First-principles data

compound  space group  system  theory  remark  result
Co1 Ga1 Lu1 O4  Cm  at 3 GPa  r²SCAN  -  lattice constant a 5.842 Å; lattice constant b 3.369 Å; lattice constant c 8.564 Å; density 7.442 g/cm³; mean distance to the nearest neighbour 1.970 Å; shortest distance from Co to its first shell of neighbours 1.969 Å
CsZn2I5  C2  -  PBEsol  -  volume 40.1 Å³ per atom
Al3 Se2 Te2  C2/m  -  HSE06  -  volume 23.4 Å³ per atom
Hf4N3  C2/m  -  PET-MAD-S 1.6 (machine-learned potential)  -  bulk modulus 205 GPa
Cd2 Hg2 Se3 Te1  R3m  -  PBEsol  -  lattice constant a 4.396 Å; lattice constant c 42.98 Å; density 6.859 g/cm³; mean distance to the nearest neighbour 2.665 Å
Al3 Fe5  Cmmm  +1.5% uniaxial strain along [001]  PBEsol  doubtful  reflectance at 589 nm 57.92 %; extinction coefficient at 589 nm 3.586; extinction coefficient at 193 nm 1.978
Co1 Mn1 Ni4  Pmmm  -  MACE-MPA-0 (machine-learned potential)  -  volume 11.3 Å³ per atom
2H-copper(I) aluminate  P6_3/mmc  -  AM05  -  electron effective mass 0.64 electron masses